DFT results

monoclinic HfO2 (P21/c), W on Hf's site, net spin 2 μB at charge 0 and 3 μB at charge -1 by HISS + one-dimensional multiphonon theory with HSE06 coupling (remark: a lower electronic state was found; other routes probably dominate; such values missed their lab check badly, and real capture can be far faster) -> electron capture cross-section σ_n at 300 K via direct multiphonon emission, defect charge q = 0 before capture 2.2e-17 cm²